Calculated properties

gas-phase reaction Fe(Me-amd)2 → Fe(Me-amd) + Me-amd, Me-amd: N,N'-dimethylacetamidinato
functional: ωB97M-V//PBE0-D3(BJ)
remark: not checked against measurements; a ground state's spin is unsure
reaction enthalpy for bond cleavage at 298 K: 408.3 kJ/mol
Gibbs energy change on reaction at 298 K and 1 bar: 354 kJ/mol
Gibbs energy change on reaction at 500 K and 1 bar: 315 kJ/mol
Gibbs energy change on reaction at 700 K and 1 bar: 276 kJ/mol

HfO₂ film on the In-terminated InP(001) substrate, model's only O atom bonded to two Hf and two In in the amorphous HfO2 in a stack
functional: PBEsol on HSE06 geometries
remark: atoms' shifts narrowly missed their lab check; one small model of the interface
O 1s binding energy shift in the initial-state approximation, relative to the average binding energy in the interior of the amorphous HfO₂: 0.74 eV

Σ9 (110) twist grain boundary in fcc Cu
functional: PBEsol + Landauer transport
remark: the same calculation in r2SCAN missed its lab check
resistance–area product (RA): 0.238 fΩ m²
1 − T̄ (T̄ = mean electron transmission probability): 21.9 %
ballistic Landauer conductance per unit area: 0.9173 ×10¹⁵ S/m²

cyclo[CH(CH3)CH2CH2CH2CH2] adsorbed on Ir(111)
functional: rev-vdW-DF2
ZPE change on adsorption: -0.09 eV
adsorbate net charge from Bader charge analysis: 0.09 e
work function shift on adsorption at 1 adsorbate per 1.03 nm²: -0.86 eV
ω_max of the adsorbate (harmonic): 2996 1/cm

amorphous In-Zn-O with In:Zn = 1:3, In atom (bonded to 5 O; 2.59 Å from the defect) at interstitial H (charge +1; as a hydroxyl; nearest metals Zn at 2.1 Å, Zn at 2.4 Å, In at 2.6 Å, In at 2.7 Å and Zn at 2.7 Å)
functional: HSE06 on r2SCAN geometries
remark: such values missed their lab check, which had only other elements; a learned potential made the glass; includes a lasting rearrangement of the glass
¹¹⁵In nuclear quadrupole coupling constant (C_Q): -190 MHz

MoSe₂ multilayer with 3 layers ordered AbA, BaB, AbA from bottom to top, stacking listed bottom to top, anions in uppercase
functional: r2SCAN+rVV10
interlayer spacing between layers 1 and 2 from the bottom (nearest atomic planes): 3.250 Å
interlayer spacing between layers 2 and 3 from the bottom (nearest atomic planes): 3.250 Å

H_i in a-In-Zn-O (In:Zn = 5:1), 174-atom supercell, sample 6, EF at the CBM, referenced to ½H₂
functional: DFT-r2SCAN
remark: a learned potential made the glass; the activation energy is too high, to judge by measurements
sum of the lowest formation energy and the long-range migration barrier, charge +1: -0.43 eV

hexagonal scandium ruthenium phosphide Sc₂Ru₁₂P₇ in P6̄, at the r2SCAN equilibrium geometry
functional: DFT-PBEsol
ballistic conductance per unit area across the (0001) plane: 0.435 ×10¹⁵ S/m²
ballistic conductance per unit area across the (101̄0) plane: 0.186 ×10¹⁵ S/m²
ballistic conductance per unit area across the (112̄0) plane: 0.188 ×10¹⁵ S/m²
ballistic conductance per unit area across the (101̄1) plane: 0.401 ×10¹⁵ S/m²

a free-standing (112) film of 8 cation layers cut from tetragonal (P42/nmc) Hf0.5Zr0.5O2, indexed on a 3.6 × 3.6 × 5.2 Å cell, Hf and Zr in alternate planes, with 4 H2O taken up on each face per 37 Å² cell
functional: r2SCAN on r2SCAN+rVV10 geometries
remark: not checked against measurements
energy of the uncleaved crystal above the bulk monoclinic phase (space group P21/c): 114.1 meV per cation

cubic aluminium (Al) in Fm3̄m, boron interstitial
functional: DFT-r2SCAN
remark: not checked against measurements
formation energy above that of the most favorable B site: 0.00 eV

RuO(Me-amd)* → Ru(Me-amd)* + O* on Ru(101̄5), Me-amd: N,N'-dimethylacetamidinate
functional: optB88-vdW//rev-vdW-DF2
remark: this method puts whole depositions too far uphill
surface reaction energy ΔE, each adsorbate in its own cell: -0.25 eV

hexagonal gallium mononitride, cobalt interstitial, overall spin moment 3 μB when the defect charge is +2, 2 μB when it is +1
functional: DD-r2SCAN
remark: such values missed their lab check
E_rel (q = +2, from the q = +1 geometry): 0.63 eV
HR factor, q = +2, starting at the q = +1 geometry: 13
effective phonon energy at charge +2, +2/+1 configuration coordinate: 43 meV
E_rel (q = +1, from the q = +2 geometry): 0.63 eV
HR factor, q = +1, starting at the q = +2 geometry: 13
effective phonon energy at charge +1, +2/+1 configuration coordinate: 43 meV

non-crystalline In–Ga–Zn oxide with [In]:[Ga]:[Zn] = 1:1:4, O atom (bonded to 4 Zn at 1.94 to 2.00 Å), undefected host, quenched structure no. 1
functional: HSE06 on r2SCAN geometries
remark: such values missed their lab check; a learned potential made the glass
¹⁷O quadrupole coupling C_Q (eQV_zz/h): -1.73 MHz

the reaction RuCl* + H* → Ru* + HCl* on Al-terminated RuAl(100)
functional: RPBE//rev-vdW-DF2
remark: this method puts whole depositions too far uphill
surface reaction energy ΔE, each adsorbate in its own cell: 1.88 eV

non-crystalline In–Ga–Zn oxide with [In]:[Ga]:[Zn] = 1:2:1, O atom (neighbours Zn at 1.97 Å (which has 4 O), Zn at 2.00 Å (4 O), In at 2.14 Å (4 O), In at 2.21 Å (6 O); 3.53 Å from the defect) at an O vacancy holding one H (charge 0; as H on metal; the missing O was bonded to 2 In, 1 Ga and 1 Zn; nearest metals In at 1.7 Å, Zn at 1.9 Å, Ga at 2.5 Å, In at 2.7 Å and Zn at 3.9 Å)
functional: HSE06 on r2SCAN geometries
remark: a learned potential made the glass; this form is never the stable one in HSE06
s-channel spin population in the atom's projector augmented-wave sphere: 0.004 electrons
p-electron spin moment of the atom within its PAW sphere: 0.027 electrons

gas-phase reaction SnMe2 → SnMe + Me
functional: a collision-limit estimate on ωB97M(2)//PBE0-D3(BJ)
remark: not checked against measurements; spin-orbit coupling is treated only roughly
log10 of the upper limit to the high-pressure-limit rate constant (s⁻¹) at 200 °C: -8.6
log10 of the upper limit to the high-pressure-limit rate constant (s⁻¹) at 300 °C: -4.1
log10 of the upper limit to the high-pressure-limit rate constant (s⁻¹) at 400 °C: -0.9

W2N in I41/amd, randomly placed N vacancies, 3.1 per 100 lattice sites, or 9% of the N sites
functional: r2SCAN on PBEsol geometries
rough proportion of the projected density of states (PDOS) at the Fermi energy due to tungsten: 94 %
rough proportion of the projected density of states (PDOS) at the Fermi energy due to nitrogen: 6 %

diamond cubic elemental silicon in Fd3̄m, substitutional selenium atom, overall spin moment 1 μB when the defect charge is +1, 0 μB when it is 0
functional: r2SCAN + one-dimensional multiphonon theory with HSE06 coupling
remark: from an extrapolated curve; other routes probably dominate; such values missed their lab check badly, and real capture can be far faster
direct nonradiative multiphonon electron capture cross section at room temperature, initial charge state +1: 3.4e-16 cm²

W-substitutional Zn in freestanding ML 2H-WSe₂
functional: r2SCAN+rVV10 + spin-orbit coupling
remark: such values missed their lab check
trap level Et − Ev (-/2-): 1.68 eV
trap depth Ec − Et (-/2-): -0.27 eV
absolute (-1/-2) transition level (vacuum level = 0): -3.41 eV

amorphous Al2O3 with 7.2 OH per nm², surface Al atom (bonded to 5 O, and to O of the adsorbate; 1.9 Å below the adsorbate-free surface's top heavy atom) beside intact adsorbed SiMe3(OMe), coverage 0.90 per nm²
functional: PBEsol ΔSCF on r2SCAN+rVV10 geometries
remark: its lab check passed, but had no case like this; one small patch, and a learned potential made the glass; the surface is metastable, as it has a lower form
ΔEB(Al 2p3/2) relative to the substrate line: 0.70 eV

gaseous ScCl, name: scandium monochloride
functional: PBE0-D3(BJ)//ωB97X-D3(BJ)
remark: not checked against measurements
VDE (anion): 1.11 eV

gaseous TaOF2, name: difluorooxotantalum
functional: ωB97X-D3(BJ)
Ta–O separation: 1.708 Å
distance from the tantalum centre to a ligand fluorine atom: 1.888 Å
∠F–Ta–F: 131 °
angle subtended at Ta by F and O: 115 °

amorphous InGaZnO4, In atom (with a share of the trapped electrons; neighbours O at 2.15, 2.15, 2.22, 2.23 and 2.50 Å; nearest metal In at 2.98 Å; 2.0 Å from the defect) at an O vacancy holding one H (charge -1; as H on metal; the missing O was bonded to 2 Ga and 1 Zn; nearest metals In at 2.0 Å, In at 2.1 Å, In at 2.4 Å, Ga at 2.8 Å and Ga at 3.5 Å)
functional: DFT-r2SCAN
remark: a learned potential made the glass; it may ionize in a larger cell; metals trap two of the electrons, and in HSE06 such forms are almost never as stable as charge +1
additional s electron count in the atom's sphere compared with its defect-free value: 0.05

monolayer MoS2, after adsorbing 11.5 O per nm², reaction O(g) → O(surface), 1.40 nm² cell
functional: HSE06//r2SCAN+rVV10
remark: not checked against measurements; a rebuilt layer, which a real surface needn't reach
average reaction energy from zero to this coverage: -3.69 eV